Computed values

| Compound | Space group | Theory | Result |
|---|---|---|---|
| Mg3MoO6 | R-3 | r2SCAN shifted to the HSE06 gap | refractive index extrapolated to infinite wavelength 2.12; ε_inf 4.49; RI at 589 nm 2.22; long-wavelength birefringence 0.025; birefringence at 589 nm 0.032; Abbe coefficient 15 |
| LiPb2NpTe4 | P2/m, No. 10 | r2SCAN+rVV10 shifted to the HSE06 gap | refractive index extrapolated to infinite wavelength 3.41; ε_inf 11.7; RI at 589 nm 3.99; long-wavelength birefringence 0.145; birefringence at 589 nm 0.531; direct absorption edge (α = 1 μm⁻¹) 1.41 eV |
| Cs3Nb5O14 | P31m, No. 157 | r2SCAN shifted to the HSE06 gap | refractive index extrapolated to infinite wavelength 1.85; ε_inf 3.41; RI at 589 nm 1.88; long-wavelength birefringence 0.012; birefringence at 589 nm 0.004; Abbe coefficient 33 |
| CsRu(PO4)2 | R-3, No. 148 | r2SCAN shifted to the HSE06 gap | refractive index extrapolated to infinite wavelength 2.05; ε_inf 4.22; RI at 589 nm 2.44; long-wavelength birefringence 0.056; birefringence at 589 nm 0.361; direct absorption edge (α = 1 μm⁻¹) 2.15 eV |
| sodium polonide | Fm-3m, No. 225 | r2SCAN+rVV10 shifted to the HSE06 gap | refractive index extrapolated to infinite wavelength 2.20; ε_inf 4.84; RI at 589 nm 2.54; direct absorption edge (α = 1 μm⁻¹) 2.01 eV; calculated optical absorption onset relative to Eg 0.02 eV; direct absorption edge (α = 10 μm⁻¹) 3.04 eV |
| orthorhombic copper(II) tantalate | - | r2SCAN shifted to the HSE06 gap | refractive index extrapolated to infinite wavelength 2.14; ε_inf 4.58; RI at 589 nm 2.20; long-wavelength birefringence 0.104; birefringence at 589 nm 0.116; Abbe coefficient 27 |
| Mg6GeO8 | Fm-3m, No. 225 | r2SCAN shifted to the HSE06 gap | refractive index extrapolated to infinite wavelength 1.70; ε_inf 2.88; RI at 589 nm 1.71; Abbe coefficient 65; direct absorption edge (α = 1 μm⁻¹) 6.19 eV; calculated optical absorption onset relative to Eg 0.01 eV |
| cadmium pertechnetate | P-3m1, No. 164 | r2SCAN+rVV10 shifted to the HSE06 gap | refractive index extrapolated to infinite wavelength 2.10; ε_inf 4.42; RI at 589 nm 2.18; long-wavelength birefringence 0.014; birefringence at 589 nm 0.014; Abbe coefficient 21 |